{"formula": "C vacancy near the SiO2/4H-SiC interface, with SiO2 on both polar faces", "case": "0.6 Å from interface 2 toward the 4H-SiC bulk, C face (000-1) of 4H-SiC in contact with SiO2, Si-coordinated site, CN = 4", "xc": "DFT-HSE06", "remark": "one site in one model; the defect moves or rebonds away from this site; this method missed its lab check", "E_t − E_v (+1/0), a-SiO2 [eV]": 4.27, "CTL (+1/0) depth below the a-SiO2 CBM [eV]": 3.20}
{"formula": "m-hafnium dioxide", "case": "vanadium substituting for Hf, most stable geometry for each charge state", "xc": "DFT-HSE06", "remark": "the supercell may bias an open shell's anisotropy; not checked against measurements", "defect level E(+1/0) − E_v, hydrostatic strain with ΔV/V₀ = -1.5% [eV]": 1.566, "defect level E(+1/0) − E_v, hydrostatic strain with ΔV/V₀ = +1.5% [eV]": 1.631, "CTL (+1/0) referenced to the valence band edge, -2% in-plane biaxial strain on (001) [eV]": 1.795, "CTL (+1/0) referenced to the valence band edge, +2% in-plane biaxial strain on (001) [eV]": 1.518, "Fermi level above E_V at which the stable charge state changes between +1 and 0, at -1% strain under uniaxial stress along [100] [eV]": 1.622, "Fermi level above E_V at which the stable charge state changes between +1 and 0, at +1% strain under uniaxial stress along [100] [eV]": 1.558}
{"formula": "Ta_Ti defect 1.0 Å beneath the Si-terminated (111) surface of C54-TiSi2", "case": "shortest axis a, longest axis c", "xc": "rev-vdW-DF2", "remark": "the clean surface is partly reconstructed", "height h of Ta above the top atoms of the bare surface [Å]": -1.00, "Ta off-centering distance [Å]": 0.03, "closest tantalum–silicon contact distance [Å]": 2.52, "net charge on tantalum (Bader partitioning) [e]": 0.72, "maximum host-atom displacement [Å]": 0.07}
{"formula": "W5Si3 (pentatungsten trisilicide)", "sg": "I4/mcm, #140", "case": "0.2 atomic percent excess silicon", "xc": "RPBE + dilute-defect thermodynamics", "remark": "the same calculation in r2SCAN missed its lab check on diffusion in compounds; a lower path may exist", "Q_eff(V_Si, ⟂ c, 300 °C) = E_f + E_m [eV]": 6.50, "apparent basal-plane diffusion activation energy at 300 °C, Si antisite–vacancy complex mechanism, formation plus migration [eV]": 4.73, "apparent basal-plane diffusion activation energy at 300 °C, W antisite–vacancy complex mechanism, formation plus migration [eV]": 7.35, "E_a,eff(W_i, basal, 300 °C), formation + migration [eV]": 7.03}
{"formula": "surface reaction CH2C(C)C(CH3)CO_ads → CHC(C)C(CH3)CO_ads + H_ads on single-crystal Ru(10-15)", "xc": "r2SCAN+rVV10//rev-vdW-DF2", "remark": "the same calculation in rev-vdW-DF2 missed its lab check; the barrier may be far too high, as the path may not begin at the reactant's lowest pose", "reaction barrier measured from the adsorbed reactant [eV]": 1.03}
{"formula": "face-centered cubic iridium", "case": "Si_Ir center", "xc": "DFT-PBEsol", "remark": "this method missed its lab check", "V_rel [Å3]": -1.6, "slope of the defect formation energy versus biaxial strain in the (111) plane (tensile positive) [meV/%]": 56, "dE_f/dε (uniaxial stress ∥ [100], tensile ε > 0) [meV/%]": 16}
{"formula": "gaseous Co(CH3)(CO)2", "xc": "ωB97X-D3(BJ)", "electric dipole moment [D]": 2.02}
{"formula": "CoSi2 (cobalt disilicide)", "sg": "Fm-3m, #225", "case": "(331) slab, outer planes as cut: Co/Si/Si/Co at depths of 0.0/0.3/0.9/1.2 Å", "xc": "r2SCAN+rVV10//rev-vdW-DF2", "remark": "not checked against measurements", "surface energy γ (at mid-range chemical potentials) [J m⁻²]": 2.75}
{"formula": "SiCl4/Mo(110), clean surface", "case": "coverage 0.89 × 10¹⁴ cm⁻², molecular state", "xc": "rev-vdW-DF2", "remark": "the same calculation in r2SCAN+rVV10 missed its lab check; at best metastable, as a reacted form is lower in r2SCAN+rVV10", "electronic adsorption energy ΔE_ads, exothermic negative [eV]": -0.67}
{"formula": "4H-silicon carbide", "case": "As_Si-O_C complex, most stable geometry for each charge state", "xc": "DD-r2SCAN", "remark": "not checked against measurements", "min eig(P_ij), elastic dipole tensor, q = +2, E_F − E_VBM = 0 (positive for expansion) [eV]": -6.4, "middle principal elastic dipole moment at charge +2, Fermi level at VBM (sign convention: positive expands the crystal) [eV]": 3.0, "P_max(q = +2, E_F = E_VBM), largest eigenvalue of the elastic dipole tensor (positive = expansion) [eV]": 17.3}
{"formula": "aqueous-phase reaction between CH3C(O)OOH and SiH2(OH)(SiH2PH2) forming CH3COOH and SiH2(OH)(OSiH2PH2)", "case": "1 M undissociated species in pure water, implicit solvent only", "xc": "ωB97M-V/C-PCM//B3LYP-D4", "remark": "checked against only a few measurements", "ΔG of reaction (25 °C) [kJ mol⁻¹]": -540.0}
{"formula": "a free-standing (001) film of 6 cation layers cut from polar orthorhombic (Pca21) Hf0.5Zr0.5O2", "case": "polar axis c, Hf and Zr in alternate planes, 1×2 cell, with 2 × (OH⁻ added on the positive face and H⁺ added on the negative face), doped with 1 La for Hf and 1 interstitial H per 53 Å² cell, dopants in the middle layers", "xc": "LDA on r2SCAN+rVV10 geometries", "remark": "not checked against measurements; includes a lasting rearrangement of the host", "dissolution energy of hexagonal La2O3 together with H2O (displaced host cations form monoclinic HfO2) [eV per La]": -0.479}
{"formula": "single Ni atom on free-standing ML 1T-TiS2 with a top-bottom S vacancy pair at the shortest possible separation", "xc": "RPBE on r2SCAN+rVV10 geometries", "remark": "not checked against measurements; the empty opening is metastable", "penetration barrier through the sheet from the most stable site [eV]": 1.49}
{"formula": "a-InGaZnO (In:Ga:Zn = 10:1:1)", "case": "In atom (bonded to 6 O; 3.15 Å from the defect) at interstitial H (charge -1; as H on metal; nearest metals In at 1.9 Å, In at 2.2 Å, In at 2.6 Å, In at 3.2 Å and In at 3.3 Å)", "xc": "DFT-r2SCAN", "remark": "such values missed their lab check, which had only other elements; a learned potential made the glass; usually not the lowest form at this charge", "nuclear quadrupole interaction constant C_Q(¹¹⁵In) [MHz]": 100, "electric-field-gradient (EFG) asymmetry η": 0.74}
{"formula": "Ga2O3 in the amorphous state", "case": "Ga atom (neighbours O at 1.92, 1.96, 1.97, 2.09, 2.14 and 2.17 Å; nearest metal Ga at 3.08 Å; 4.97 Å from the defect) at interstitial H (charge 0; as a hydroxyl; nearest metals Ga at 2.4 Å, Ga at 2.6 Å, Ga at 2.6 Å, Ga at 3.2 Å and Ga at 3.2 Å)", "xc": "LAK on r2SCAN geometries", "remark": "not checked against measurements; a learned potential made the glass; the isotropic part lacks core polarization; this form is never the stable one in HSE06", "Fermi contact term of the ⁶⁹Ga nucleus [MHz]": 224, "smallest-magnitude principal value of the ⁶⁹Ga hyperfine tensor [MHz]": 219, "⁶⁹Ga HFC tensor principal value of intermediate magnitude [MHz]": 220, "⁶⁹Ga hyperfine principal value (largest in magnitude) [MHz]": 233}
{"formula": "clean MgO(100) surface", "case": "surface Mg atom (bonded to 5 O, and to N of the adsorbate; 0.1 Å above the adsorbate-free surface's top heavy atom) beside intact adsorbed HNMe2, adsorption density 0.71 nm⁻²", "xc": "HSE06 ΔSCF on r2SCAN+rVV10 geometries", "Mg 2p3/2 binding energy shift relative to the substrate peak [eV]": 0.42}
{"formula": "aqueous conversion of [Ga(C3H7NO2)(OH)(H2O)4]²⁺ (octahedral, singlet, ligand bound by 1 carboxyl O, protonated at amine N) to [Ga(C3H6NO2)(H2O)4]²⁺ (octahedral, singlet, ligand bound by 1 amine N and 1 carboxyl O)", "case": "balanced by liquid water; ligand, in any protonation state: β-alaninate", "xc": "PBE0-D3(BJ)/SMD//B3LYP-D4 with no outer waters", "remark": "not checked against measurements", "standard free energy change ΔG° at 25 °C [kJ mol⁻¹]": 5.5}
{"formula": "gaseous YCl3(SMe2)", "case": "name: trichloro(dimethyl sulfide)yttrium", "xc": "ωB97X-D3(BJ)", "zero-point energy correction [eV]": 2.211}
{"formula": "β-silicon nitride", "sg": "P63/m, #176", "case": "Cr_Si center, chemical potentials referenced to the elemental phases", "xc": "rev-vdW-DF2 with HSE06 band edges", "remark": "not checked against measurements", "formation energy (E_F = E_g/2) [eV]": 2.99, "most stable charge state with the Fermi level at midgap [e]": 0.00}
{"formula": "isolated system of one neutral silicon atom and one neutral rhodium atom", "case": "positive sign corresponds to δ+ on Rh, lowest electronic state obtained", "xc": "scalar-relativistic r2SCAN", "dipole at 1.1 Å internuclear separation [D]": -2.45, "dipole at 1.2 Å internuclear separation [D]": -2.03, "dipole at 1.3 Å internuclear separation [D]": -1.43, "dipole at 1.4 Å internuclear separation [D]": -0.88, "dipole at 1.5 Å internuclear separation [D]": -0.42, "dipole at 1.6 Å internuclear separation [D]": -0.06}
{"formula": "amorphous Ru50Ta50 with one Ru atom replaced by Au", "case": "sample mean, one value per site", "xc": "PBEsol on r2SCAN geometries", "remark": "not checked against measurements; a learned potential made the glass; only 2 sites gave a value", "E_sub with μ_Au and μ_Ru set to the bulk elements [eV]": 0.43}
{"formula": "a-InGaZnO (In:Ga:Zn = 2:1:1)", "case": "In atom (bonded to 5 O; 2.70 Å from the defect) at an O vacancy (charge +2; the missing O was bonded to 2 In and 2 Zn; nearest metals Zn at 1.8 Å, Zn at 2.1 Å, In at 2.3 Å, In at 2.7 Å and Ga at 3.3 Å)", "xc": "DFT-r2SCAN", "remark": "not checked against measurements; a learned potential made the glass; includes a lasting rearrangement of the glass; without the cell's charged background, about 0.2 eV higher per unit of positive charge; with the core hole its sign may differ", "initial-state indium 1s core-electron binding energy minus its mean value in the film without defects [eV]": 0.02, "initial-state In 1s core-level binding energy shift relative to the same atom in the defect-free structure [eV]": -0.12}
{"formula": "a-InGaZnO4 model prepared by cooling at 270 K/ps", "case": "O atom (bonded to 2 In and 1 Zn; 3.11 Å from the defect) at an O vacancy holding one H (charge +1; as H on metal; the missing O was bonded to 2 In and 1 Zn; nearest metals Zn at 1.9 Å, In at 2.1 Å, In at 2.3 Å, Ga at 3.2 Å and Ga at 3.3 Å)", "xc": "LAK on r2SCAN geometries", "remark": "such values missed their lab check; a learned potential made the glass", "C_Q(¹⁷O) [MHz]": 5.46}
{"formula": "AlF2I adsorbed on Al/Ir-terminated IrAl(110)", "xc": "rev-vdW-DF2", "remark": "this method missed its lab check; a pose with a barely broken bond is lower; some starts fell apart, so it may be short-lived", "adsorbate binding energy (negative = attractive) [eV]": -2.63, "formation energy taking Al(s), HF(g), HI(g) and H2(g) as the reference states [eV]": -6.01}